Calculated properties

Task: estimate the r2SCAN+U result for Fe8Ga3O16 (Cmc21) (remark: the magnetic order is undecided).
Answer: net spin moment 0.00 μB/atom

Task: estimate the AMSET (on r2SCAN's bands) result for MgZn3Se4 (P-43m) (light: 450, lifetime: 1, gap: HSE06, bands: semilocal).
Answer: electron mobility (μe) of the cell's absorber 348.1 cm²/(V s) and μh in the photovoltaic cell 27.5 cm²/(V s)

Task: estimate the DFT (r2SCAN) result for Be3Zn3P4 (Pm).
Answer: bulk modulus 82 GPa

Task: estimate the DFT (r2SCAN) result for AgScIr2O6 (P-1).
Answer: volume 11.8 A^3/atom